crystal; space group; system; method; remark; result
a-HfO₂ with a surface OH coverage of 6.7 per nm²; -; trimethoxy(phenyl)silane adsorbed, in-plane cell area 1.19 nm², pressure of the gas 10 Pa; transition-state theory on optB88-vdW//r²SCAN+rVV10; "not checked against measurements; includes a surface proton's move; one patch of a glass that a learned potential made"; log10 of the equilibrium fractional coverage by the intact molecule, ignoring reactions (250 °C) -2.5
reaction Al(C2H5)* → Al* + C2H5* on Al-terminated γ-TiAl(110); -; -; optB88-vdW//rev-vdW-DF2; the same calculation in rev-vdW-DF2 missed its lab check; activation barrier from the adsorbed reactant 1.17 eV
clean W(110) surface; -; "reaction AlMe2(OiPr) → AlC4H10O* + CH3* (AlMe2(OiPr) = isopropoxodimethylaluminium) at a full inhibitor layer of aniline (bound by aniline → C6H6N* + ½ H2; 2.0 per nm²), less one molecule per cell,, 1.48 nm² supercell"; r²SCAN+rVV10; "not checked against measurements; from a constrained structure, not a true saddle"; "transition-state energy (relative to the separated reactants) -2.92 eV; shift of the transition-state energy by the inhibitor (inhibited less uninhibited surface, each at its best site) 0.06 eV"
HI/Ir(111); -; -; rev-vdW-DF2; "this method missed its lab check on binding energies; some starts fell apart, so it may be short-lived"; "harmonic free energy of adsorption at 10 Pa (200 °C) 0.34 eV; harmonic free energy of adsorption at 10 Pa (300 °C) 0.55 eV; harmonic free energy of adsorption at 10 Pa (400 °C) 0.76 eV"
Pt_2 on Si(111) terminated with 1 ML CH₃, counted as one CH₃ per top Si atom; -; lowest-energy isomer identified, without surface reaction; GGA-PBEsol; "the same calculation in r2SCAN+rVV10 missed its lab check; rests on an intact structure that is metastable against reacting with the surface"; energy per atom relative to the bulk metal 3.76 eV
gas-phase dissociative ionization e⁻ + InHEt → InH⁺ + C2H5 + 2 e⁻; -; -; PBE0-D3(BJ)//ωB97X-D3(BJ); not checked against measurements; thermochemical threshold energy at 0 K 8.84 eV
HfZrO4; Cmmm; La on Hf's site; r²SCAN with HSE06 band edges; "a further charge may be stable; this method missed its lab check"; "highest stable charge 0.00 e; lowest stable charge -1 e"
gaseous Ti(NMe2); -; name: (dimethylamido)titanium; ωB97M-V without VV10//ωB97X-D3(BJ); a ground state's spin is unsure; dipole moment 0.37 D